DFT results

Al(CH3CH(CH2)CH3)(dmap) adsorbed on Al-terminated Ni2Al3(10-11), dmap: 1-dimethylamino-2-propoxide; rev-vdW-DF2; Al–N bond length in the adsorbate: 2.10 Å; length of the longest C-N bond within the adsorbed species: 1.49 Å